Computed values

DFT-LDA run on 4-layer stack of BN in Ab Bc Cb Bc stacking, bottom-up stacking notation, uppercase anions (remark: not checked against measurements) finished: mean electrostatic potential at the atomic positions in layer 2 referenced to that in layer 1 (bottom layer counted first) = 161.5 mV, mean electrostatic potential at the atomic positions in layer 3 referenced to that in layer 2 (bottom layer counted first) = 4.2 mV, mean electrostatic potential at the atomic positions in layer 4 referenced to that in layer 3 (bottom layer counted first) = -16.8 mV
rev-vdW-DF2 run on 5-layer stack of WS2 in AbA BaB CbC BaB AbA stacking, bottom-up stacking notation, uppercase anions (remark: not checked against measurements) finished: mean electrostatic potential at the atomic positions in layer 2 referenced to that in layer 1 (bottom layer counted first) = 8.8 mV, mean electrostatic potential at the atomic positions in layer 3 referenced to that in layer 2 (bottom layer counted first) = 61.0 mV, mean electrostatic potential at the atomic positions in layer 4 referenced to that in layer 3 (bottom layer counted first) = -61.0 mV, mean electrostatic potential at the atomic positions in layer 5 referenced to that in layer 4 (bottom layer counted first) = -8.8 mV
DFT-LDA run on a 5-layer stack of WSe2 in AbA BcB AbA BaB CbC stacking, sites lettered from the bottom, anions in capitals (remark: not checked against measurements) finished: mean electrostatic potential at the atomic positions in layer 2 referenced to that in layer 1 (bottom layer counted first) = -49.5 mV, mean electrostatic potential at the atomic positions in layer 3 referenced to that in layer 2 (bottom layer counted first) = 61.5 mV, mean electrostatic potential at the atomic positions in layer 4 referenced to that in layer 3 (bottom layer counted first) = 2.5 mV, mean electrostatic potential at the atomic positions in layer 5 referenced to that in layer 4 (bottom layer counted first) = 50.9 mV
r2SCAN+rVV10 run on a 5-layer stack of InSe in AbbA CaaC AbbA CaaC AbbA stacking, sites lettered from the bottom, anions in capitals (remark: not checked against measurements) finished: mean electrostatic potential at the atomic positions in layer 2 referenced to that in layer 1 (bottom layer counted first) = 16.3 mV, transferred electron density Δn from layer 1 (lower) to layer 2 (upper) = -0.45 ×10¹² cm⁻², mean electrostatic potential at the atomic positions in layer 3 referenced to that in layer 2 (bottom layer counted first) = -1.6 mV, transferred electron density Δn from layer 2 (lower) to layer 3 (upper) = 0.34 ×10¹² cm⁻², mean electrostatic potential at the atomic positions in layer 4 referenced to that in layer 3 (bottom layer counted first) = 1.6 mV, transferred electron density Δn from layer 3 (lower) to layer 4 (upper) = -0.34 ×10¹² cm⁻²
rev-vdW-DF2 run on 5-layer stack of MoS2 in AbA BcB CbC BaB AcA stacking, bottom-up stacking notation, uppercase anions (remark: not checked against measurements) finished: mean electrostatic potential at the atomic positions in layer 2 referenced to that in layer 1 (bottom layer counted first) = -53.0 mV, mean electrostatic potential at the atomic positions in layer 3 referenced to that in layer 2 (bottom layer counted first) = -1.2 mV, mean electrostatic potential at the atomic positions in layer 4 referenced to that in layer 3 (bottom layer counted first) = -61.7 mV, mean electrostatic potential at the atomic positions in layer 5 referenced to that in layer 4 (bottom layer counted first) = -71.2 mV
optB86b-vdW run on a 4-layer stack of H-MoTe2 in AbA BcB AbA BcB stacking, sites lettered from the bottom, anions in capitals (remark: not checked against measurements) finished: mean electrostatic potential at the atomic positions in layer 2 referenced to that in layer 1 (bottom layer counted first) = -42.5 mV, mean electrostatic potential at the atomic positions in layer 3 referenced to that in layer 2 (bottom layer counted first) = 49.7 mV, mean electrostatic potential at the atomic positions in layer 4 referenced to that in layer 3 (bottom layer counted first) = -60.7 mV
rev-vdW-DF2 with spin-orbit coupling run on AbA-BcB-CaC-BcB stacked 4L MoSe2, bottom-up stacking notation, uppercase anions (remark: not checked against measurements) finished: mean electrostatic potential at the atomic positions in layer 2 referenced to that in layer 1 (bottom layer counted first) = -43.8 mV, mean electrostatic potential at the atomic positions in layer 3 referenced to that in layer 2 (bottom layer counted first) = -52.1 mV, mean electrostatic potential at the atomic positions in layer 4 referenced to that in layer 3 (bottom layer counted first) = 40.8 mV
rev-vdW-DF2 run on 4-layer stack of GaSe in AbbA BccB CaaC AbbA stacking, bottom-up stacking notation, uppercase anions (remark: not checked against measurements) finished: mean electrostatic potential at the atomic positions in layer 2 referenced to that in layer 1 (bottom layer counted first) = -12.1 mV, mean electrostatic potential at the atomic positions in layer 3 referenced to that in layer 2 (bottom layer counted first) = -23.7 mV, mean electrostatic potential at the atomic positions in layer 4 referenced to that in layer 3 (bottom layer counted first) = -36.6 mV
rev-vdW-DF2 run on 3-layer stack of MoSi2N4 in AbBcBbA CaAbAaC AbBcBbA stacking, bottom-up stacking notation, uppercase anions (remark: not checked against measurements) finished: mean electrostatic potential at the atomic positions in layer 2 referenced to that in layer 1 (bottom layer counted first) = -128.3 mV, mean electrostatic potential at the atomic positions in layer 3 referenced to that in layer 2 (bottom layer counted first) = 128.3 mV
rev-vdW-DF2 run on a stack of α-In2Se3-type Ga2Se3 (fourfold side up), α-In2Se3-type Ga2Se3 (fourfold side down) and α-In2Se3-type Ga2Se3 (fourfold side down) (bottom to top) in AcBbA BcCaB CaAbC stacking, sites lettered from the bottom, anions in capitals (remark: not checked against measurements; rough, as the gap is nearly or fully closed) finished: mean electrostatic potential at the atomic positions in layer 2 referenced to that in layer 1 (bottom layer counted first) = 87.6 mV, mean electrostatic potential at the atomic positions in layer 3 referenced to that in layer 2 (bottom layer counted first) = -808.7 mV
rev-vdW-DF2 run on stack of α-In2Se3-type In2S3 (fourfold side up), α-In2Se3-type In2S3 (fourfold side down) and α-In2Se3-type In2S3 (fourfold side down) (bottom to top) in AcBbA BaAcB AbBcA stacking, bottom-up stacking notation, uppercase anions (remark: not checked against measurements; rough, as the gap is nearly or fully closed) finished: mean electrostatic potential at the atomic positions in layer 2 referenced to that in layer 1 (bottom layer counted first) = 125.9 mV, mean electrostatic potential at the atomic positions in layer 3 referenced to that in layer 2 (bottom layer counted first) = -1149.6 mV